crystal & space group & theory & result \\
\hline
Y$_{3}$Au$_{7}$Ge$_{4}$ & C2/m & DFT-r2SCAN & average Bader volume of Y 15.6 Å^3; average Bader volume of Au 22.1 Å^3; average Bader volume of Ge 17.9 Å^3 \\
YbBi$_{2}$ & Cmcm & r2SCAN+rVV10 & average Bader volume of Yb 18.4 Å^3; average Bader volume of Bi 34.7 Å^3 \\
Ni15GaSb4 & P4/mmm & DFT-r2SCAN & average Bader volume of Ni 11.3 Å^3; average Bader volume of Ga 11.4 Å^3; average Bader volume of Sb 16.1 Å^3 \\
InZrSeS & R3m & DFT-r2SCAN & average Bader volume of In 30.0 Å^3; average Bader volume of Zr 13.2 Å^3; average Bader volume of Se 29.3 Å^3; average Bader volume of S 26.2 Å^3 \\
BaLaAg$_{4}$ & Pmmm & DFT-r2SCAN & average Bader volume of Ba 26.9 Å^3; average Bader volume of La 25.1 Å^3; average Bader volume of Ag 27.4 Å^3 \\
Sc$_{4}$Ru$_{3}$Ge & R-3m & DFT-r2SCAN & average Bader volume of Sc 10.2 Å^3; average Bader volume of Ru 23.3 Å^3; average Bader volume of Ge 23.0 Å^3 \\
Ba$_{2}$InSi & Amm2 & DFT-r2SCAN & average Bader volume of Ba 33.0 Å^3; average Bader volume of In 40.5 Å^3; average Bader volume of Si 40.7 Å^3 \\
BiIrF$_{8}$ & P2$_{1}$/m & r2SCAN+rVV10 & average Bader volume of Bi 16.2 Å^3; average Bader volume of Ir 10.9 Å^3; average Bader volume of F 14.4 Å^3 \\